First-principles data

[HSE] Br5 Cl1 Cs1 In1 Pb1 (P1, no. 1), pressurized to 1.5 GPa: calculated smallest valence-to-conduction band gap at the same k-point = 3.681 eV, harmonic mean of the directional hole effective masses = 1.418 mₑ
[HSE06+D3(BJ)] Br1 C6 I2 N3 O6 (C2, no. 5): calculated smallest valence-to-conduction band gap at the same k-point = 3.066 eV, harmonic mean of the directional hole effective masses = 1.687 mₑ
[LAK] Ba1 Br1 O6 Rh1 (P312, no. 149): calculated smallest valence-to-conduction band gap at the same k-point = 1.296 eV
[r2SCAN-L] Li2O (Pnma), +0.75% uniaxial strain along [001]: calculated smallest valence-to-conduction band gap at the same k-point = 6.226 eV
[vdW-DF3-opt1] F6 Hg1 P6 Zn2 (C2/m, no. 12): calculated smallest valence-to-conduction band gap at the same k-point = 0.613 eV
[HSE06+D3(BJ)] Se4 Te1 Zr1 (C2/m, no. 12): calculated smallest valence-to-conduction band gap at the same k-point = 0.808 eV, harmonic mean of the directional hole effective masses = 0.145 mₑ
[HSE06+D3] B1 Br1 H5 N1 (Cmc2_1, no. 36): calculated smallest valence-to-conduction band gap at the same k-point = 6.682 eV, harmonic mean of the directional hole effective masses = 1.467 mₑ, median ħω of optical transitions = 11.06 eV
[GW (G0W0@r2SCAN)] Ag1 Al1 Mg1 Te3 (Cm, no. 8): calculated smallest valence-to-conduction band gap at the same k-point = 1.965 eV